Simulation summary

Si0.5Ge0.5(100)-(2×1):H (one H per dimer atom), etch step (*Ge)2(*SiH)Ge(OH) + H2O(g) → (*Ge)(*SiH)Ge(OH)2 + *GeH (H2O breaking the Ge-Ge back bond), 1.22 nm² slab model; transition-state theory on RPBE//r²SCAN+rVV10 (remark: r2SCAN+rVV10 missed its lab check on barriers; one random arrangement of the alloy); log10 of the reaction rate per free site in s⁻¹ from the gas phase at 1 Torr and 25 °C: -23.9; log10 of the reaction rate per free site in s⁻¹ from the gas phase at 1 Torr and 250 °C: -13.0; log10 of the reaction rate per free site in s⁻¹ from the gas phase at 1 Torr and 600 °C: -7.0